Computed values

the ordered AlP0.5As0.5(11-20) surface [R3m] (t_film = 4.0 Å) was studied in PBE, where its VBM depth below vacuum equals 5.8 eV. the ClCsFRb(110) surface [P4mm] (t_film = 12.6 Å) was studied in HSE03, where its VBM depth below vacuum equals 6.7 eV.